First-principles data

Within r²SCAN+rVV10, a surface Ta atom (bonded to 5 N, and to O of the adsorbate; level with the adsorbate-free surface's top heavy atom) beside intact adsorbed NO on distorted, bare (100) slab of cubic TaN (θ = 0.65 nm⁻²) (remark: the thin slab distorts; the surface is metastable, as it has a lower form; a bond of the surface opens) is found to have a shortest Ta-N bond distance of 1.98 angstrom, a distance from Ta to its farthest bonded N neighbor of 2.59 angstrom and a Ta–O bond length to the adsorbate of 1.99 angstrom. A Ta atom (bonded to 5 N, and to O of the surface) of intact adsorbed Ta(NMe2)5 on amorphous Al2O3 with 7.2 OH per nm² (coverage 0.45 per nm²) was studied in r²SCAN+rVV10 (remark: one small patch, and a learned potential made the glass; the surface is metastable, as it has a lower form; partly dissociated, with a bond stretched by over 18%; at best metastable, as a reacted form is lower; a bond of the surface opens), where its shortest Ta-N bond distance equals 2.01 angstrom, its distance from Ta to its farthest bonded N neighbor equals 2.37 angstrom, its Ta–O bond length to the surface equals 2.10 angstrom and its Δz above the uppermost heavy atom of the adsorbate-free surface equals 1.4 angstrom. Within r²SCAN+rVV10, a Ta atom (bonded to 5 N) of intact adsorbed Ta(NMe2)5 on TiSi2(001) (Strukturbericht C54, clean surface) (θ = 0.64 nm⁻²) (remark: the thin slab distorts; the surface is metastable, as it has a lower form; at best metastable, as a reacted form is lower) is found to have a shortest Ta-N bond distance of 1.98 angstrom, a distance from Ta to its farthest bonded N neighbor of 2.06 angstrom and a Δz above the uppermost heavy atom of the adsorbate-free surface of 4.2 angstrom.